crystal	method	binding of H2O [kJ/mol]	binding of CH3CN [kJ/mol]	largest sphere that passes [Å]
Si in siliceous ferrierite with 0 Ge atoms	r2SCAN-D4	33.9	62.4	3.9